DFT results

Hf3H2S2 in R-3m by PBEsol -> spin polarisation of the current, negative for the minority spin 0.0 %